First-principles data

CoPtPdMn [#47], -0.8% uniaxial strain along [010] by DFT-PBE => cell parameter a 3.759 Å, unit-cell parameter b 3.812 Å, c lattice constant 3.875 Å, calculated density 12.42 g/cm3, mean nearest-neighbour distance 2.677 Å, minimum first-shell coordination distance d_min of Co 2.677 Å
YAl3B2N6 [Cm] by DFT (LDA) (remark: doubtful: it includes the strain energy of another functional's geometry) => formation enthalpy -1.2 eV/atom
LiAg3Cl4 [#12], +3% biaxial strain in the (001) plane, other dimensions held by DFT-PBEsol => theoretical band gap Eg 1.2 eV
CsCl-type FeAl by MACE-MPA-0 (machine-learned potential) => bulk elastic modulus 140 GPa; vs measured: bulk modulus 152 GPa (B2)
CuAu-ordered AgInSe2 by DFT (r2SCAN) => theoretical lowest direct bandgap 0.172 eV; vs measured: AgInSe2 (chalcopyrite, I-42d): band gap 1.24 eV
WRe3S3Se5 [Pm] by r²SCAN+rVV10 (remark: doubtful: it includes the strain energy of another functional's geometry) => formation enthalpy -0.4 eV/atom
Rb2AuCuO2 [#12] by SevenNet-0 (machine-learned potential) => bulk elastic modulus 20 GPa
Hf2TiS6 [#164], +1.6% biaxial strain in the (0001) plane by PBE+D3(BJ) => εzz (z normal to the (0001) plane) -0.623 %
CoNi3Ge4 [#6], -3.6% biaxial strain in the (001) plane by DFT-PBEsol => density of electronic states g(E) within roughly 0.2 eV on either side of the Fermi level 0.338 states/eV per atom, strain energy per atom 27.79 meV/atom, average in-plane stress (σxx + σyy)/2 (tensile > 0) -9.693 GPa
Tl3AsS3 [#160], -2% biaxial strain in the (11-20) plane by rSCAN => electron effective mass m* 0.50 mₑ
MnFe4Pd11 [Cm] by AM05 => total magnetic moment per atom 1.2 μ_B/atom
Li2GeO3 [#36], -0.5% biaxial strain in the (010) plane by DFT-PBE => strain energy per atom 0.232 meV/atom, average in-plane stress (σxx + σyy)/2 (tensile > 0) -0.706 GPa
ZrMoS4 [P2/m] by hybrid DFT (HSE06) => total magnetic moment per atom 0.3 μ_B/atom
ordered Si1.5Ge1.5N4 [#6], -1.5% biaxial strain in the (001) plane by DFT-PBE (remark: doubtful: it includes the strain energy of another functional's geometry) => strain energy per atom 13.79 meV/atom
ordered Sn0.125Ge0.875 [#160], -1.5% biaxial strain in the (0001) plane by DFT-PBEsol => density of electronic states g(E) within roughly 0.2 eV on either side of the Fermi level 0.062 states/eV per atom, strain energy per atom 5.293 meV/atom, average in-plane stress (σxx + σyy)/2 (tensile > 0) -2.238 GPa
PtCoPd6 [R-3m], on the lattice of PtCoNi6 by DFT-PBEsol => total magnetic moment per atom 0.2 μ_B/atom
RuCoIrPtSi8 [#25], +2.4% biaxial strain in the (001) plane by DFT-PBE => atomic volume 15 A^3/atom
VHI [P63/mmc] by DFT-PBE => density of electronic states g(E) within roughly 0.2 eV on either side of the Fermi level 1.244 states/eV per atom, spin polarisation in the vicinity of the Fermi level 100 %, largest atomic spin magnetic moment 2.467 Bohr magnetons
AlSn [#187] by DFT-PBE => cell parameter a 4.268 Å, c lattice constant 3.219 Å, calculated density 4.765 g/cm3, mean nearest-neighbour distance 2.943 Å, minimum first-shell coordination distance d_min of Al 2.943 Å, distance from aluminum to the furthest atom in its first coordination sphere 3.219 Å
Co2IrPd2Si5 [P4mm] by DFT (LDA) => density of electronic states g(E) within roughly 0.2 eV on either side of the Fermi level 0.576 states/eV per atom
IrRhPt6 [P-6m2] by vdW-DF-cx (remark: doubtful: it includes the strain energy of another functional's geometry) => formation enthalpy 0.1 eV/atom
GeGa2Te4, ultrathin sheet by DFT-PBEsol (remark: doubtful) => density of electronic states g(E) within roughly 0.2 eV on either side of the Fermi level 0.225 states/eV per atom
ordered Ta0.5Nb0.5P [#44], -1% uniaxial strain along [010] by DFT-PBEsol => distance from phosphorus to the furthest atom in its first coordination sphere 2.518 Å, mean strain normal to the load axis 0.321 %
cubic SrHfO3 [#221] by DFT (r2SCAN) (remark: doubtful: it includes the strain energy of another functional's geometry) => formation enthalpy -3.7 eV/atom; vs measured: SrHfO3 (Pnma): formation enthalpy -426.26 kcal/mol (298 K)